First-principles data

LiAlO2 (P4_12_12, tetragonal), biaxial ε∥ = +1.6%, (001) plane by PET-MAD-S 1.6+D3(BJ) (machine-learned potential) => strain-induced change in total energy 2.664 meV atom⁻¹, direction-averaged in-plane stress σip (positive for tension) 2.611 GPa
HfSnSe4 (P-3m1) by DFT (LDA) (remark: doubtful: the gap is so narrow that the bands may be crossed or inverted) => calculated minimum direct band gap 0.821 eV
YScInN3 (Cm), +4.5% shear strain between [001] and [010] by DFT-PBEsol => hole eff. mass (directional harmonic avg.) 0.452 m0, strain-induced change in total energy 9.350 meV atom⁻¹, τ_shear 5.212 GPa
Ga2In2AsSb3 (Pm) by DFT-PBEsol => formation energy -0.12 eV per atom
KLi2AuO2 (I4mm), +0.5% uniaxial strain along [110] by SevenNet-0 (machine-learned potential) => strain-induced change in total energy 0.080 meV atom⁻¹, σ (uniaxial, tension positive) 0.319 GPa
HfZrSeS3O2, free-standing 2D crystal by GLLB-SC (remark: doubtful) => hole eff. mass (directional harmonic avg.) 0.445 m0
In2GaTe2Se (Immm, orthorhombic), under uniaxial strain of -3% in the [010] direction by DFT-r2SCAN => volume 26.6 A^3/atom
RbLiTa2O6 (Pmm2, orthorhombic) by r²SCAN+rVV10 (remark: doubtful: it includes the strain energy of another functional's geometry) => formation energy -2.92 eV per atom
Sn2Si3C4Ge (Cm, monoclinic) by SevenNet-l3i5 (machine-learned potential) => min. optical phonon freq. at Γ (imag. as negative) 63.89 cm⁻¹
BN, free-standing 2D crystal by DFT-HSE06 => E_vac − E_CBM 1.00 eV
MgBi2SnO6 (Cm, monoclinic) by SevenNet-0 (machine-learned potential) => volume 14.3 A^3/atom
wurtzite AlSb (P6_3mc, hexagonal), biaxial ε∥ = +1.5%, (0001) plane by PBE+D3 => hole eff. mass (directional harmonic avg.) 0.196 m0 [measured: unstrained AlSb (F-43m): hole mass = 0.4 m_e]
W3Ag2 (Fmmm, orthorhombic), biaxial ε∥ = +2.4%, (100) plane by PET-MAD-S 1.6 (machine-learned potential) => strain-induced change in total energy 13.66 meV atom⁻¹, direction-averaged in-plane stress σip (positive for tension) 5.405 GPa
In3AlN4 (P-43m) by DFT-PBE => calculated VBM–CBM gap 0.54 eV
rock-salt NaF (Fm-3m, cubic) by GW (G₀W₀@PBE) => calculated minimum direct band gap 11.14 eV [measured: band gap = 11.5 eV (approximate value)]
TiZrCN (P4/mmm, tetragonal), under uniaxial strain of +1.5% in the [100] direction by revTPSS => calculated VBM–CBM gap 0.00 eV